Calculated properties

Compound; Symmetry; Method; Cell volume per atom [Å³/atom]
Sr4CdCuP2As2; Cm; SevenNet-0 (machine-learned potential); 28